In3NPSb in Cm | GGA-PBEsol | electronic density of states near the Fermi level (within about 0.4 eV) 0.190 states/eV per atom
Al2BaO9SnSr2 in P-3m1 | vdW-DF (remark: doubtful: it includes the strain energy of another functional's geometry) | formation energy per atom -2.73 eV/atom
CuO3Si in P2_1/m, copper-site cobalt, site fraction 1/6 | r²SCAN+rVV10 (remark: not the ground state) | unit-cell edge length a 2.840 angstrom | b 8.620 angstrom | cell length c 4.611 angstrom | doped-site bond distance d_avg, averaged over the 4 nearest neighbours 1.945 angstrom | volume change per atom 1.080 %
Cu2HfSe3 in P2_1/m | LDA (remark: doubtful: it includes the strain energy of another functional's geometry) | formation energy per atom -0.62 eV/atom
ordered Mg0.6Zn0.4 in Immm, (100) facet, 6.6 Å thick film | GGA-PBEsol | surface formation energy 0.89 J/m²
Cu2InSn in Pmmn, (100) facet, 6.1 Å thick film | LDA | E_vac − EF 4.24 eV
L21 GaNi2Ta, (110) facet, 10.4 Å thick film | r²SCAN+rVV10 | surface formation energy 2.41 J/m²
ordered HfS0.75Se1.25 in Pm, selenium-site bismuth (site 2 of 5), site fraction 1/10 | HSE06+D3(BJ) (remark: doubtful) | total spin moment per cell 0.500 μB | largest on-site spin moment 0.155 μB
La5B2N4O2 in P-1 | HSE | electronic density of states near the Fermi level (within about 0.4 eV) 0.194 states/eV per atom
CrS3Sb in Pnma, (001) facet, 12.5 Å thick film | r²SCAN+rVV10 | surface formation energy 0.31 J/m²
As2NO2PTh4 in Pm | GGA-PBEsol | formation energy per atom -2.03 eV/atom
Fe2Pd3Ni, (100) film, about 12 Å thick ({112} on the underlying tetragonal axes), with Mn for the outermost Fe | GGA-PBEsol | magnetization M 1.41 μB per atom